DFT results

SiC: 4H-SiC with 1 C, 2 N and 1 P added, and 3 Si removed, structure 66b968; our DFT code (PBEsol); energy relative to the starting structure -1.60 eV
Se dopant in Al48N48 under an applied strain of +1%; HSE (32% exact exchange); ΔE_mix (unstrained binary reference) -2 meV per cation
Re4ThCsP4 (P4/mmm, No. 123); PBE; volume per atom 20.9 Å³/atom
Ta4ZnLiO12(110) slab (Cmmm, No. 65); r2SCAN; surface energy per unit area 0.83 J/m2
ordered Y2Ge1.5Si0.5O7 (R-3m, No. 166); r2SCAN; theoretical density 5.76 g/cm³; E_hull (compound itself excluded from the hull) 39 meV/atom; E_coh 6.28 eV/atom
InAs with 47% GaAs, doped with 10^16.1 cm⁻³ Zn, grown at 900 °C with anion share 0.2 and 10^−1 bar of hydrogen, annealed at 400 °C; VASP (PBEsol); log10 of the free hole concentration p in cm⁻³ 18.05; acceptor level above the valence band maximum 0.0181 eV; log₁₀ of the solute saturation concentration in cm⁻³ 20.52; thermodynamic supersaturation -1.46 eV
Ru: the Ru(0001) surface with 1 F and 2 H added, structure 67cc13; r2SCAN; energy relative to the starting structure -3.38 eV
4-µm-thick wurtzite GaN drift layer doped at 4×10¹⁵ cm⁻³; VASP (PBE); VBD 669 V; maximum electric field at breakdown 1.83 MV/cm; tunneling current density at breakdown (log10) -2.50 A/cm²; electric field F at αe = 10⁴ cm⁻¹ 2.46 MV/cm; drift velocity of electrons at the breakdown electric field 1.14 10⁷ cm/s
ZrNF (R-3m, No. 166); r2SCAN+rVV10; theoretical density 5.30 g/cm³; E_hull (compound itself excluded from the hull) 128 meV/atom; E_coh 6.65 eV/atom
ZrSiS4 (P-1), (001) surface; r2SCAN+rVV10; surface energy per unit area 0.13 J/m2
CoFePr2Si6(100) slab (Amm2, No. 38), treated as non-magnetic; r2SCAN; surface energy per unit area 1.46 J/m2
GaSe:Cd (30% InSe, [Cd] = 10^16.15 cm⁻³, growth temperature 510 °C, anion share 1); HSE06 defect energies in mass action; log10 of the free hole concentration p in cm⁻³ 15.55; log₁₀ of the concentration of compensating charges in cm⁻³ 12.48; thermodynamic supersaturation 0.190 eV